Simulation summary

Within r2SCAN, tetragonal La4In2C in I41/amd, #141 is found to have a lanthanum 5d density of states at the Fermi energy per eV per lanthanum atom of 0.89, a lanthanum 4f density of states at the Fermi energy per eV per lanthanum atom of 0.089, an indium 5s density of states at the Fermi energy per eV per indium atom of 0.028, an indium 5p density of states at the Fermi energy per eV per indium atom of 0.34 and a carbon 2p density of states at the Fermi energy per eV per carbon atom of 0.16.

rhombohedral Sr3GdRhO6 in R-3c, #167 was studied in r2SCAN, where its Gd magnetic moment equals 6.85 μ_B.

Within r2SCAN, orthorhombic TaMnNiPt in Pmmm, #47 is found to have a λ_dip (reflectance) of 610 nm and a dip reflectance of 56 %.

Within r2SCAN, rhombohedral Mn2RuN in R3m, #160 is found to have a bare Drude plasma energy of 3.37 eV, a LSPR quality factor −ε′/ε″ (λ = 633 nm) of 0.03, a solar absorptance of an opaque sample of 37 %, a luminous transmittance T_lum for a 10 nm thin film of 17 % and a mean ε2 over 800–2500 nm (interband only, no Drude term) of 56.

Within r2SCAN, trigonal Ba2NiSn6 in P-3m1, #164 (remark: metallic, and in good metals electrons carry most of the heat) is found to have a Pugh's ratio B/G of 1.71, a longitudinal acoustic velocity of 2.95 km/s, a shear wave velocity of 1.69 km/s, a mean sound velocity v_m of 1.88 km/s, a characteristic Debye temperature Θ of 181 K and a κ_L,min of 0.37 W/(m K).

cubic Pr2O3 in Ia-3, #206 was studied in r2SCAN, where its elastic stiffness C11 equals 181 GPa, its elastic stiffness C12 equals 102 GPa and its elastic stiffness C44 equals 57.7 GPa.

C5H5O3N in P-1 was studied in r2SCAN+rVV10, where its hole effective mass along a direction 14° from [1−10] equals 2.3 m0, its hole effective mass along a direction 13° from [110] equals 12 m0 and its m_h* (8° from c) equals 23 m0.

Within r2SCAN+U+rVV10, trigonal RbNiIrCl6 in P312, #149 is found to have a d_NN(Ir–Cl) of 2.35 Å, a d_NN(Ni–Cl) of 2.41 Å and a d_NN(Rb–Cl) of 3.23 Å.